First-principles data

Compound & Symmetry & Method & Modulus of elasticity in shear [GPa] & Young's modulus [GPa] \\
\hline
HgSrBaGe & P4/nmm & r2SCAN meta-GGA & 24 & 58 \\
Mn$_6$Cu$_2$LiTe$_9$ & Imm2 & r2SCAN meta-GGA & 8 & 23 \\
Be$_2$Ge$_3$O$_8$ & C2/m & r2SCAN meta-GGA & 136 & 338 \\
Ta$_2$Zr$_3$Hf$_2$ZnO$_{16}$ & P1 & r2SCAN meta-GGA & 87 & 227 \\
Mo$_8$BS$_{16}$Cl$_3$ & R32 & r²SCAN+rVV10 & 25 & 62 \\
Cu$_2$SrO$_2$ & I4$_1$/amd & r²SCAN+U & 30 & 82 \\
Al$_6$Ni$_5$O$_{14}$ & P2/m & r2SCAN meta-GGA & 109 & 278 \\
GaInTl$_2$Te$_4$ & C2/c & r²SCAN+rVV10 & 11 & 28 \\